DFT results

Within r2SCAN meta-GGA, a Hf-for-Zr substitution complexed with a Ge-for-Zr substitution in monoclinic ZrO₂ [P2₁/c] is found to have a (0/+) CTL above the VBM of 0.05 eV and a (2−/0) CTL above the VBM of 3.03 eV.

W on Nb's site in Nb2O5 [P1] (site 1a at 0.71 0.47 0.0) was studied in HSE06 hybrid DFT, where its (0/+) CTL above the VBM equals 3.04 eV and its donor ionization energy (0/+) equals 0.01 eV.

An In self-interstitial in As4 Ca3 In2 [Pnnm] was studied in r²SCAN+rVV10 with HSE06 band edges, where its (2+/3+) CTL above the VBM equals 0.21 eV, its (2+/3+) CTL below the CBM equals 0.66 eV, its (+/2+) CTL above the VBM equals 0.30 eV, its (+/2+) CTL below the CBM equals 0.57 eV, its (0/+) CTL above the VBM equals 0.87 eV and its donor ionization energy (0/+) equals 0.01 eV.

Within r²SCAN+rVV10 with HSE06 band edges, a F-for-Se substitution in Bi2 Mg1 Se4 [R3̄m] (crystallographic site 6c, frac. coords. [0, 0, 0.3]) (remark: further charges may be stable) is found to have a (−/+) CTL above the VBM of 0.88 eV and a (−/+) CTL below the CBM of 0.32 eV.

An O vacancy defect complexed with a La-for-Hf substitution in baddeleyite-type HfO₂ was studied in HSE06 hybrid DFT (remark: at or just beyond a band edge in HSE06), where its (3−/2−) CTL above the VBM equals 5.73 eV and its (3−/2−) CTL below the CBM equals -0.04 eV.

A N-for-O substitution in Al1 O6 Sb1 Sn1 [P3̄1c] was studied in HSE06 hybrid DFT, where its acceptor ionization energy (−/0) equals 2.90 eV and its (−/0) CTL below the CBM equals 0.66 eV.

N on the Ga site in As26 Ga27 N1 [P1] (Wyckoff site 1a, x = 0.26, y = 0.52, z = 0.93) was studied in HSE06 hybrid DFT (remark: further charges may be stable), where its (0/+) CTL above the VBM equals 0.34 eV, its donor ionization energy (0/+) equals 0.73 eV, its acceptor ionization energy (−/0) equals 0.98 eV, its (−/0) CTL below the CBM equals 0.09 eV, its (2−/−) CTL above the VBM equals 1.06 eV and its (2−/−) CTL below the CBM equals 0.01 eV.

A N-for-O substitution in Cs1 O8 P2 Sb1 [P3̄] (Wyckoff position 6g (0.06, 0.35, 0.37)) was studied in HSE06 hybrid DFT, where its (0/+) CTL above the VBM equals 0.67 eV, its donor ionization energy (0/+) equals 4.57 eV, its acceptor ionization energy (−/0) equals 2.52 eV and its (−/0) CTL below the CBM equals 2.71 eV.

Within HSE06 hybrid DFT, a N-for-O substitution in Ge1 Mg6 O8 [Fm3̄m] (24e site (0.23, 0, 0)) is found to have a (2+/3+) CTL above the VBM of 0.26 eV, a (2+/3+) CTL below the CBM of 5.92 eV, a (+/2+) CTL above the VBM of 0.35 eV, a (+/2+) CTL below the CBM of 5.83 eV, a (0/+) CTL above the VBM of 1.32 eV and a donor ionization energy (0/+) of 4.86 eV.

Cl on F's site in AlF3 [Cmcm] (site 16h at 0.18 0.11 0.53) was studied in r²SCAN with HSE06 band edges, where its (+/2+) CTL above the VBM equals 1.26 eV, its (+/2+) CTL below the CBM equals 9.00 eV, its (0/+) CTL above the VBM equals 2.36 eV and its donor ionization energy (0/+) equals 7.90 eV.

Within HSE06 hybrid DFT, a Ca vacancy defect in Al2 Ba2 Ca1 P4 [C2/m] (remark: further charges may be stable) is found to have a (0/2+) CTL above the VBM of 0.49 eV, a (0/2+) CTL below the CBM of 0.53 eV, a (2−/0) CTL above the VBM of 0.70 eV and a (2−/0) CTL below the CBM of 0.31 eV.

Interstitial H in delafossite CuGaO2 [R-3m] was studied in DD-RSH-CAM, where its (0/+) CTL above the VBM equals 0.68 eV, its donor ionization energy (0/+) equals 2.50 eV, its acceptor ionization energy (−/0) equals 3.04 eV and its (−/0) CTL below the CBM equals 0.14 eV.

A vanadium self-interstitial in Ba1 O21 V8 [P1̄] was studied in r²SCAN with HSE06 band edges (remark: further charges may be stable), where its (4+/5+) CTL above the VBM equals 1.88 eV and its (4+/5+) CTL below the CBM equals 0.53 eV.

A vacancy of O next to interstitial H in InGaZnO4 [P2/m] (an ordered alloy) was studied in HSE06 hybrid DFT (remark: v_O–H_i(+3) may not be converged), where its (+/3+) CTL above the VBM equals 1.84 eV and its (+/3+) CTL below the CBM equals 1.14 eV.

The H interstitial in Cd1 Se2 Zn1 [I4̄2d] was studied in r²SCAN+rVV10 with HSE06 band edges, where its (−/+) CTL above the VBM equals 1.51 eV and its (−/+) CTL below the CBM equals 0.39 eV.

Within HSE06 hybrid DFT, a F-for-S substitution in S5 Se1 Sr6 [C2/m] (Wyck. 4h, x/a = 0, y/b = 0.17, z/c = 0.5) is found to have a (0/+) CTL above the VBM of 3.30 eV and a donor ionization energy (0/+) of 0.05 eV.